Simulation summary

Q: What does r2SCAN+D3(BJ) give for rhombohedral In₄SSeTe₂ (#160)?
A: The volume is 31.7 Å³/atom.